V2Al in I4/mmm
functional: PBEsol+DMFT
largest persistent d-electron local moment in the paramagnet: 0.289 μB
highest instantaneous on-site magnetic moment of the d electrons: 1.910 μB
quasiparticle mass renormalization: 1.347

NiAsS in Pmn21
functional: PBEsol+DMFT
largest persistent d-electron local moment in the paramagnet: 0.142 μB
highest instantaneous on-site magnetic moment of the d electrons: 1.056 μB
quasiparticle mass renormalization: 1.268